Calculated properties

1. GaO [P-6m2]: rev-vdW-DF2 ΔHf -1.52 eV per atom
2. BiNb₂S₄ [C2/m]: r2SCAN+rVV10 modulus of rigidity (G) 27 GPa, E-modulus 71 GPa
3. Ag₂HgSnTe₄ [I-42m]: HSE computed direct band gap 0.27 eV, computed energy gap including spin-orbit interaction 0.00 eV
4. Ba7Bi8TeCl40 [P2]: HSEsol V/N 34.2 Å³/atom
5. LiWIn₂₆P₂₆ [F-43m]: r2SCAN+rVV10 density 4.78 g/cm³, E_hull (compound itself excluded from the hull) 166 meV per atom, cohesive energy of the solid 3.36 eV per atom
6. Ru₃SeS₅ [P2₁]: r²SCAN density 6.52 g/cm³, E_hull (compound itself excluded from the hull) 17 meV per atom, cohesive energy of the solid 4.66 eV per atom
7. Sr4Sn12GeO15 [P3]: HSE ΔHf -1.46 eV per atom
8. MgCuBi [F-43m]: HSE06+D3 V/N 20.2 Å³/atom